Computed values

alpha-Al2O3 (R-3c), N on O's site next to interstitial Cu, charge +2, spin 1, about C1 symmetry, nucleus: Cu with 5 O at 1.93 to 2.01 Å, 1 N at 1.94 Å and 2 Al at 2.26 to 2.28 Å, part of the defect and with the most spin / PBEsol on HSE06 geometries (remark: not checked against measurements) / copper-63 quadrupolar coupling constant 39.4 MHz